Simulation summary

[r2SCAN+rVV10] In2CaTe4 [R-3m, rhombohedral]: volume = 36.4 Å³/atom